DFT results

Pb3Sn3STe5 in Pmmm | HSEsol (remark: doubtful: the gap is so narrow that the bands may be crossed or inverted) | theoretical VBM–CBM gap 0.13 eV